First-principles data

With B3LYP-D4/C-PCM, we obtain for the second intermediate in the aqueous cleavage of the Si-N bond of Si(OSiH3)2(NH2)-NHSiH3 (a cluster model of silicon oxynitride) by H2PO4⁻ (3 further explicit waters, etchant at 1 mol/L, associative path; at this point: adduct) a distance between the central Si and the leaving N of 1.957 Å. Calculations on the fourth transition state in the aqueous cleavage of the Si-N bond of SiF2-NH in the ring SiF2NH(SiH2NH) (a cluster model of silicon nitride) by water (helped by H3PO4) (3 further explicit waters, etchant at 1 mol/L, associative path; at this point: H transfer) with B3LYP-D4/C-PCM yield a distance between the central Si and the leaving N of 1.800 Å and a magnitude of the imaginary wavenumber of 561 cm⁻¹. Calculations on the seventh transition state in the aqueous cleavage of the Si-N bond of Si(NH2)2(OH)-N(SiH3)2 (a cluster model of silicon nitride) by HF with H3PO4 (3 further explicit waters, etchant at 1 mol/L, its parts already together, associative path; at this point: Si-N breaks) with B3LYP-D4/C-PCM yield a distance between the central Si and the leaving N of 2.528 Å and a magnitude of the imaginary wavenumber of 97 cm⁻¹. Calculations on the second intermediate in the aqueous cleavage of the Si-N bond of SiF3-NHSiH3 (a cluster model of silicon nitride) by water (4 further explicit waters, in pure water, associative path; at this point: adduct) with B3LYP-D4/C-PCM yield a distance between the central Si and the leaving N of 1.740 Å, a new Si–O bond length of 1.678 Å and an angle θ between the newly formed bond and the bond to the leaving group (LG) of 124 degrees. Calculations on intermediate 2 of SiF3-NHSi(OH)3 + H2O (Si–N scission, H3PO4-assisted, aqueous, silicon nitride cluster model) (3 further explicit waters, etchant at 1 mol/L, associative path; at this point: adduct) with B3LYP-D4/C-PCM yield a distance between the central Si and the leaving N of 1.926 Å, a new Si–O bond length of 1.658 Å and an angle θ between the newly formed bond and the bond to the leaving group (LG) of 90 degrees. Calculations on the second intermediate in the aqueous cleavage of the Si-N bond of Si(OSi(OH)3)(OH)2-NHSiH3 (a cluster model of nitride with silica on it) by HO2⁻ (keeping its O-O bond) (3 further explicit waters, etchant at 1 mol/L, associative path; at this point: adduct) with B3LYP-D4/C-PCM yield a distance between the central Si and the leaving N of 1.998 Å. Calculations on the first intermediate in the aqueous cleavage of the Si-N bond of Si(OH)2F-NHSiH3 (a cluster model of silicon nitride) by OH⁻ with N(CH3)4⁺ (3 further explicit waters, etchant at 1 mol/L, its parts already together, associative path; at this point: adduct) with B3LYP-D4/C-PCM yield a distance between the central Si and the leaving N of 1.735 Å. With B3LYP-D4/C-PCM, we obtain for the Si(NH2)2(OH)-NHSiH3 cluster model of silicon nitride at the third transition state of Si–N cleavage by HF2⁻(aq) (no further explicit waters, etchant at 1 mol/L, associative path; at this point: Si-N breaks) a distance between the central Si and the leaving N of 2.391 Å and a magnitude of the imaginary wavenumber of 136 cm⁻¹. Calculations on the fifth transition state in the aqueous cleavage of the Si-N bond of Si(NH2)F2-N(SiH3)2 (a cluster model of silicon nitride) by HF2⁻ with NH4⁺ (3 further explicit waters, etchant at 1 mol/L, its parts already together, associative path; at this point: Si-N breaks) with B3LYP-D4/C-PCM yield a distance between the central Si and the leaving N of 3.042 Å and a magnitude of the imaginary wavenumber of 58 cm⁻¹. With B3LYP-D4/C-PCM, we obtain for the third intermediate in the aqueous cleavage of the Si-N bond of SiF3-NHSiF3 (a cluster model of silicon nitride) by water (3 further explicit waters, in pure water, associative path; at this point: adduct) a distance between the central Si and the leaving N of 2.039 Å, a new Si–O bond length of 1.638 Å and an angle θ between the newly formed bond and the bond to the leaving group (LG) of 84 degrees. With B3LYP-D4/C-PCM, we obtain for the second transition state for cleavage of the Si–N bond in the SiBN cluster model SiF3-NHBH2 by HF2⁻ in water (3 further explicit waters, etchant at 1 mol/L, associative path; at this point: H transfer) a distance between the central Si and the leaving N of 1.880 Å and a magnitude of the imaginary wavenumber of 590 cm⁻¹. With B3LYP-D4/C-PCM, we obtain for the fourth transition state in the aqueous cleavage of the Si-N bond of Si(NHSiH3)(NH2)2-NHSiH3 (a cluster model of silicon nitride) by HF2⁻ with NH4⁺ (3 further explicit waters, etchant at 1 mol/L, its parts already together, associative path; at this point: H transfer) a distance between the central Si and the leaving N of 1.891 Å and a magnitude of the imaginary wavenumber of 701 cm⁻¹. Calculations on the third intermediate in the aqueous cleavage of the Si-N bond of Si(NH2)2(OH)-NHSiH3 (a cluster model of silicon nitride) by HF (4 further explicit waters, etchant at 1 mol/L, associative path; at this point: adduct) with B3LYP-D4/C-PCM yield a distance between the central Si and the leaving N of 2.013 Å, a new Si–F bond length of 1.659 Å and an angle θ between the newly formed bond and the bond to the leaving group (LG) of 87 degrees. Calculations on the third transition state in the aqueous cleavage of the Si-N bond of SiF2-NH in the ring SiF2NH(SiH2NH) (a cluster model of silicon nitride) by HF2⁻ (3 further explicit waters, etchant at 1 mol/L, associative path; at this point: Si-N breaks) with B3LYP-D4/C-PCM yield a distance between the central Si and the leaving N of 2.530 Å and a magnitude of the imaginary wavenumber of 165 cm⁻¹. Calculations on the first transition state in the aqueous cleavage of the Si-N bond of Si(NH2)(OH)2-N(SiH3)2 (a cluster model of silicon nitride) by F⁻ with NH4⁺ (3 further explicit waters, etchant at 1 mol/L, its parts already together, associative path; at this point: Si-F forms and H transfer) with B3LYP-D4/C-PCM yield a distance between the central Si and the leaving N of 1.739 Å, a magnitude of the imaginary wavenumber of 193 cm⁻¹, a length of the partially formed Si-F bond of 2.260 Å and an angle between the incoming and leaving groups at the reaction center of 87 degrees. With B3LYP-D4/C-PCM, we obtain for the first intermediate in the aqueous cleavage of the Si-N bond of Si(OSiH3)(NH2)2-NHSiH3 (a cluster model of silicon oxynitride) by H2F3⁻ (3 further explicit waters, etchant at 1 mol/L, associative path; at this point: adduct) a distance between the central Si and the leaving N of 1.729 Å, a new Si–F bond length of 1.736 Å and an angle θ between the newly formed bond and the bond to the leaving group (LG) of 90 degrees. Calculations on INT3 of OH⁻ attack on the Si-N bond of the Si₃N₄ cluster model Si(NH2)2(OH)-NHSiH3 in aqueous solution (4 further explicit waters, etchant at 1 mol/L, associative path; at this point: adduct) with B3LYP-D4/C-PCM yield a distance between the central Si and the leaving N of 2.031 Å. With B3LYP-D4/C-PCM, we obtain for the first intermediate (IM1) in the aqueous reaction of the H2F3⁻ ion with Si(NH2)F2-NHSiH3 (silicon nitride cluster model, Si-N cleavage) (3 further explicit waters, etchant at 1 mol/L, associative path; at this point: adduct) a distance between the central Si and the leaving N of 1.738 Å. Calculations on the first reaction intermediate as water cleaves the Si-N bond of SiF3-N(SiH3)2 (a Si₃N₄ cluster model) in aqueous solution (1 further explicit water, in pure water, associative path; at this point: adduct) with B3LYP-D4/C-PCM yield a distance between the central Si and the leaving N of 1.728 Å, a new Si–O bond length of 1.755 Å and an angle θ between the newly formed bond and the bond to the leaving group (LG) of 123 degrees. Calculations on the intermediate in the aqueous cleavage of the Si-N bond of Si(OH)3-NHSiH3 (a cluster model of silicon nitride) by acid hydrolysis with H3O⁺ (6 further explicit waters, etchant at 1 mol/L, associative path; at this point: adduct) with B3LYP-D4/C-PCM yield a distance between the central Si and the leaving N of 1.980 Å. Calculations on the transition state of the gas-phase ligand exchange Ir(Me-amd)(CO)2 + Si2H6 → IrH(CO)2 + CH3NC(CH3)N(CH3)SiH2SiH3 (singlet path, step 2 of 2; Me-amd: N,N'-dimethylacetamidinate) with ωB97X-D3(BJ) yield a distance between the Si and N atoms that become bonded in the reaction of 2.07 Å and a Mayer bond order for the silicon–nitrogen bond established in the course of the reaction of 0.50. With B3LYP-D4/C-PCM, we obtain for the second transition state in the aqueous cleavage of the Si-N bond of Si(CH3)(OH)2-NHSiH3 (a cluster model of SiCN) by H2PO4⁻ (3 further explicit waters, etchant at 1 mol/L, associative path; at this point: Si-N breaks) a distance between the central Si and the leaving N of 2.288 Å and a magnitude of the imaginary wavenumber of 57 cm⁻¹. With B3LYP-D4/C-PCM, we obtain for the wet-etch intermediate for aqueous cleavage of the Si-N bond in Si(NH2)2(OH)-NHSiH3, a cluster representing silicon nitride, by OH⁻ (2 further explicit waters, etchant at 1 mol/L, associative path; at this point: adduct) a distance between the central Si and the leaving N of 1.765 Å. Calculations on the second intermediate in the aqueous cleavage of the Si-N bond of SiF3-NHCH3 (a cluster model of SiCN) by F⁻ (3 further explicit waters, etchant at 1 mol/L, associative path; at this point: adduct) with B3LYP-D4/C-PCM yield a distance between the central Si and the leaving N of 1.822 Å, a new Si–O bond length of 1.965 Å and an angle θ between the newly formed bond and the bond to the leaving group (LG) of 88 degrees. With B3LYP-D4/C-PCM, we obtain for the second transition state in the aqueous cleavage of the Si-N bond of Si(NH2)(OH)2-NHSiH3 (a cluster model of silicon nitride) by two HF (3 further explicit waters, etchant at 1 mol/L, its parts already together, associative path; at this point: 2 H transfers) a distance between the central Si and the leaving N of 1.803 Å and a magnitude of the imaginary wavenumber of 866 cm⁻¹. Calculations on the first transition state in the aqueous cleavage of the Si-N bond of Si(OH)2F-NHSiH3 (a cluster model of silicon nitride) by F⁻ with NH4⁺ (3 further explicit waters, etchant at 1 mol/L, its parts already together, associative path; at this point: Si-F forms) with B3LYP-D4/C-PCM yield a distance between the central Si and the leaving N of 1.705 Å, a magnitude of the imaginary wavenumber of 86 cm⁻¹, a length of the partially formed Si-F bond of 2.411 Å and an angle between the incoming and leaving groups at the reaction center of 79 degrees. With B3LYP-D4/C-PCM, we obtain for TS1 for Si–N cleavage by HF in the SiBN cluster model SiF3-NHBH2 in aqueous solution (3 further explicit waters, etchant at 1 mol/L, associative path; at this point: Si-F forms and 2 H transfers) a distance between the central Si and the leaving N of 1.698 Å, a magnitude of the imaginary wavenumber of 120 cm⁻¹, a length of the partially formed Si-F bond of 2.494 Å and an angle between the incoming and leaving groups at the reaction center of 77 degrees. Calculations on the intermediate in the aqueous cleavage of the Si-N bond of SiF3-N(SiH3)2 (a cluster model of silicon nitride) by OH⁻ (2 further explicit waters, etchant at 1 mol/L, associative path; at this point: adduct) with B3LYP-D4/C-PCM yield a distance between the central Si and the leaving N of 1.753 Å, a new Si–O bond length of 1.656 Å and an angle θ between the newly formed bond and the bond to the leaving group (LG) of 124 degrees. With B3LYP-D4/C-PCM, we obtain for the third transition state in the aqueous cleavage of the Si-N bond of Si(NHSiH3)2F-NHSiH3 (a cluster model of silicon nitride) by water (helped by H3PO4) (3 further explicit waters, etchant at 1 mol/L, associative path; at this point: H transfer) a distance between the central Si and the leaving N of 1.992 Å. Calculations on the transition state of the gas-phase ligand exchange Ta(N(CH3)2)5 + SiH2Cl2 → Ta(N(CH3)2)4Cl + SiH2ClN(CH3)2 (elementary reaction 1 of 2 in the spin-singlet route) with ωB97X-D3(BJ) yield a distance between the Si and N atoms that become bonded in the reaction of 2.80 Å and a Mayer bond order for the silicon–nitrogen bond established in the course of the reaction of 0.14. Calculations on the first reaction intermediate in the scission of the Si–N linkage of SiF3–NHBH2 (modelling SiBN) by HF assisted by H3O⁺ in water (3 further explicit waters, etchant at 1 mol/L, its parts already together, associative path; at this point: adduct) with B3LYP-D4/C-PCM yield a distance between the central Si and the leaving N of 1.739 Å. Calculations on the first transition state in aqueous cleavage of the Si-N bond of Si(NH2)2(OH)-NH2 (cluster model of silicon nitride) by HF with H3PO4 (3 further explicit waters, etchant at 1 mol/L, its parts already together, associative path; at this point: Si-F forms and H transfer) with B3LYP-D4/C-PCM yield a distance between the central Si and the leaving N of 1.697 Å, a magnitude of the imaginary wavenumber of 151 cm⁻¹, a length of the partially formed Si-F bond of 2.437 Å and an angle between the incoming and leaving groups at the reaction center of 81 degrees.